According to DFT-LDA, In2Mn2N3Cl3 (P-6m2) (on the lattice of Y2Mn2N3Cl3) has a density of electronic states g(E) within roughly 0.2 eV on either side of the Fermi level of 0.197 states/eV per atom, a spin polarization near the Fermi level of 62.80 % and a maximum spin magnetic moment on a single atom of 4.049 Bohr magnetons.